DFT results

With ωB97M-V//ωB97X-D3(BJ), we obtain for the prereaction complex for the ligand exchange TiH2Br2(g) + AlH3(g) → TiH3Br(g) + AlH2Br(g) (in the singlet electronic state) (remark: not checked against measurements) a H − H(separated reactants) at 298 K of -149.2 kJ mol⁻¹.

Calculations on an intermediate of the gas-phase ligand exchange Cu(acac)2 + SiCl4 → Cu(acac)Cl + SiCl3OC(CH3)(CHC(CH3)(O)) (doublet, with both the old and the new bonds; acac: acetylacetonate) with r2SCAN-D4//ωB97X-D3(BJ) (remark: not checked against measurements) yield a H − H(separated reactants) at 298 K of 37.1 kJ mol⁻¹.